Calculated properties

| Formula | Symmetry | Method | Absorptive part ε<sub>2</sub> of the interband dielectric function averaged from 800 to 2500 nm |
|---|---|---|---|
| YMgRh<sub>2</sub>Si<sub>2</sub> | No. 164 | r2SCAN | 20 |
| Pd<sub>2</sub>Pt<sub>3</sub>Ga | No. 12 | r2SCAN | 54 |